{"formula": "cubic diamond (C)", "case": "nearest-neighbor Hᵢ–V_C pair, charge -2, spin 1/2, about Cs symmetry", "xc": "DD-PBE0 on HSE06 geometries", "total spin population on the C atoms [electrons]": 0.95, "total spin population on the H atoms [electrons]": 0.04}
{"formula": "the gas-phase dissociation SO2(OH) → SO(OH) + O", "xc": "ωB97M-V//ωB97X-D3(BJ)", "remark": "not checked against measurements", "bond dissociation energy (BDE) at 0 K [eV]": 3.71}
{"formula": "amorphous SiO₂ surface with an OH density of 4.1 nm⁻²", "case": "reaction O-H* + HfCp(NMe2)3 → O-Hf(C5H5)(NMe2)2* + HNMe2 (HfCp(NMe2)3 = (cyclopentadienyl)tris(dimethylamido)hafnium) at a full inhibitor layer of 2,2,6,6-tetramethyl-3,5-heptanedione (enol) (bound by Hthd + OH* → C11H19O2* + H2O; 1.4 per nm²), 1.45 nm² cell", "xc": "ωB97M-V//r2SCAN+rVV10", "remark": "not checked against measurements; one patch of a glass that a learned potential made; the reference layer relaxed to a lower form; the slab has a lower form", "transition-state level, with the zero of energy at the separated reactants [eV]": 0.08, "ΔE‡ (from the adsorbed state) [eV]": 1.15, "inhibitor-induced shift in transition-state energy (inhibited minus uninhibited surface, each at its best site) [eV]": 1.79, "E(adsorbed products) − E(separated reactants) [eV]": -0.35, "overall reaction energy, separated reactants to separated products [eV]": -0.57}
{"formula": "amorphous HfO2 with 6.7 OH per nm²", "case": "reaction HfI4 → HfI4* (between the inhibitors) at a full inhibitor layer of (dimethylamino)trimethylsilane (bound by SiMe3(NMe2) + H* → SiC3H9* + C2H7N; 2.5 per nm²), less one molecule per cell,, 1.19 nm² cell", "xc": "rev-vdW-DF2//r2SCAN+rVV10", "remark": "not checked against measurements; one patch of a glass that a learned potential made", "E(adsorbed products) − E(separated reactants) [eV]": -1.62}
{"formula": "amorphous In-Ga-Zn-O (In:Ga:Zn = 5:1:6)", "case": "In atom (with a share of the trapped electrons; neighbours O at 2.18, 2.22, 2.24 and 2.34 Å; nearest metal Zn at 2.73 Å; 2.71 Å from the defect) at interstitial H (charge -1; as a hydroxyl; nearest metals Zn at 2.3 Å, Zn at 2.4 Å, In at 2.7 Å, In at 2.7 Å and In at 3.1 Å)", "xc": "LAK on r2SCAN geometries", "remark": "such values missed their lab check, which had only other elements; a learned potential made the glass; metals trap two of the electrons, and in HSE06 such forms are almost never as stable as charge +1; includes a lasting rearrangement of the glass; the sign means little, as η is near 1", "¹¹⁵In quadrupolar coupling constant C_Q [MHz]": -312, "quadrupolar asymmetry": 1}
{"formula": "the gas-phase reaction V(SiH3)Cl3 → VCl3 + SiH3", "xc": "ωB97M-V//PBE0-D3(BJ)", "remark": "not checked against measurements; unsure, as CCSD(T) disagrees", "BDE_298 [kJ mol⁻¹]": 132.5, "ΔG_r at 298 K and 1 bar [kJ mol⁻¹]": 88, "ΔG_r at 500 K and 1 bar [kJ mol⁻¹]": 56, "ΔG_r at 700 K and 1 bar [kJ mol⁻¹]": 25}
{"formula": "amorphous In-Zn mixed oxide with a molar In-to-Zn ratio of 1:3", "case": "O atom (bonded to 2 In and 2 Zn at 1.95 to 2.15 Å), defect-free, quenched sample 3", "xc": "r2SCAN", "remark": "such values missed their lab check; a learned potential made the glass; the sign means little, as η is near 1", "¹⁷O quadrupole coupling C_Q (eQV_zz/h) [MHz]": 2.72, "quadrupolar asymmetry": 0.95}
{"formula": "NO adsorbed on Ru(0001) precovered with 1.9 (EtCp) per nm²", "case": "1.59 nm² cell", "xc": "rev-vdW-DF2", "remark": "this method missed its lab check on clean surfaces", "E_ads (negative if bound) [eV]": -3.01}